| crystal | system | functional | remark | initial-state Be 1s core-level shift (CLS) in binding energy vs. pristine bulk, mean over 3 atoms 2.1 Å from the defect centre [eV] | Be 1s binding energy shift relative to defect-free bulk in the initial-state approximation (single atom 2.3 Å from the defect centre) [eV] |
|---|---|---|---|---|---|
| wurtzite BeO | O monovacancy (VO), defect charge of +2 | r²SCAN | such values missed their lab check, which had only other elements | 1.57 | 1.51 |